Computed values

Crystal  Space group  Case  Functional  Result
IrAg7 intermetallic  No. 225  biaxial ε∥ = +3%, (001) plane  optB86b-vdW  density of states N(E) averaged over approximately EF ± 0.2 eV 0.393 states/eV per atom; E(ε) − E(0) 7.820 meV atom⁻¹; mean biaxial stress (tension positive) 2.230 GPa
Ti4Fe intermetallic  No. 87  -  r2SCAN+rVV10  density of states N(E) averaged over approximately EF ± 0.2 eV 1.202 states/eV per atom
CuRh2Pt intermetallic  No. 139  with the lattice vectors of IrRh2Pt  AM05  density of states N(E) averaged over approximately EF ± 0.2 eV 1.117 states/eV per atom; average electron speed at the Fermi level 2.656 10⁵ m/s
NbHf2SiC4  No. 156  -  optB88-vdW  density of states N(E) averaged over approximately EF ± 0.2 eV 0.421 states/eV per atom
V2GaC MAX phase  -  uniaxial strain ∥ [11-20]: +3.6%, transverse dimensions constant  r2SCAN  density of states N(E) averaged over approximately EF ± 0.2 eV 0.586 states/eV per atom; E(ε) − E(0) 15.52 meV atom⁻¹; uniaxial stress (+ tensile, − compressive) 11.36 GPa
MgB (magnesium boride)  No. 166  -  HSE03  density of states N(E) averaged over approximately EF ± 0.2 eV 0.163 states/eV per atom; average electron speed at the Fermi level 8.157 10⁵ m/s
Li2AuSi (lithium gold silicide)  No. 216  with the lattice vectors of Li2AuGe  r2SCAN  density of states N(E) averaged over approximately EF ± 0.2 eV 0.260 states/eV per atom; average electron speed at the Fermi level 9.679 10⁵ m/s; isotropically averaged Drude plasma energy 6.780 eV; ⟨ρλ⟩ (orientational average) 10.90 10⁻¹⁶ Ω m²
CaY3 intermetallic  No. 187  -  SCAN  density of states N(E) averaged over approximately EF ± 0.2 eV 1.737 states/eV per atom; average electron speed at the Fermi level 1.461 10⁵ m/s